First-principles data

| Crystal | Case | Functional | Remark | Result |
|---|---|---|---|---|
| an O vacancy near the interface of HfO2/SiO2 on Si(001) (model 2) | 0.5 Å into the amorphous SiO2 from interface 1, the upper (001) face of Si against SiO2, total charge 0, reaction: Si-Si + H2O → Si-OH + H-Si | RPBE + transition-state theory with a kT/h prefactor | one path at one site in one model; the bonds that change differ from those named; not checked against measurements | log10 of the ZPE-corrected forward rate constant in s⁻¹ at 125 °C -17.0; log10 of the ZPE-corrected forward rate constant in s⁻¹ at 400 °C -4.6; common logarithm of the zero-point-corrected back-reaction rate in s⁻¹ at 125 °C -11.3; common logarithm of the zero-point-corrected back-reaction rate in s⁻¹ at 400 °C -1.2 |
| amorphous In-Zn-O with In:Zn = 1:1 | O atom (bonded to 2 In and 1 Zn; 3.76 Å from the defect) at an O vacancy (charge +2; the missing O was bonded to 2 In and 2 Zn; nearest metals In at 2.1 Å, In at 2.2 Å, Zn at 2.4 Å, Zn at 2.7 Å and Zn at 3.3 Å) | HSE06 on r²SCAN geometries | such values missed their lab check; a learned potential made the glass | ¹⁷O C_Q 5.43 MHz |
| protonolysis channel of the gas-phase MoI4 + (CH3)2NNH2 reaction leading to Mo(CH3N(CH3)NH)I3 + HI | - | transition-state theory with Eckart tunneling on r²SCAN-D4//ωB97X-D3(BJ) | the same calculation in ωB97M-V missed its lab check on rates; overstated, as the saddle lies below the reactants | log10 of the high-pressure-limit rate constant (cm³ molecule⁻¹ s⁻¹) at 100 °C -16.0; log10 of the high-pressure-limit rate constant (cm³ molecule⁻¹ s⁻¹) at 200 °C -15.9; log10 of the high-pressure-limit rate constant (cm³ molecule⁻¹ s⁻¹) at 300 °C -15.8; log10 of the high-pressure-limit rate constant (cm³ molecule⁻¹ s⁻¹) at 400 °C -15.7 |
| Ga2O3 in non-crystalline form | reaction Ga-O + H2S → Ga-SH + H-O of one molecule with one Ga-O bond, lowest found in a search over such bonds | PBE0-D3(BJ) on r²SCAN+rVV10 geometries | the same calculation in r2SCAN+rVV10 missed its lab check on reaction energies; a learned potential made the glass; the search is unsure in glasses with a metal; the attacked bond doesn't fully break | product-state energy with the free molecule plus empty glass as the zero of energy (negative = more stable) -1.15 eV |